Simulation summary

* Sb on Pd's site in amorphous Pd80Si20, mean over sites: RPBE on r2SCAN geometries (remark: not checked against measurements; a learned potential made the glass; sites were chosen for an easy hop of the host's atom) barrier to jump into a neighbouring Pd vacancy 0.25 eV
* clean Ru(10-10) + 13.1 O/nm², recoil ejection of RuO from the surface, outward-normal kick to the whole RuO group incl. shared ligands, 8 Ru-Ru, 2 Ru-O and 2 O-Ru bonds to the surface, Ru 1.59 Å below the highest atom, 0.92 nm² cell, 0 K, single trajectory at 10.74 eV recoil: r2SCAN molecular dynamics change in RuO height from 0 to 146.07 fs 3.51 Å, change in RuO height from 0 to 200.06 fs 4.00 Å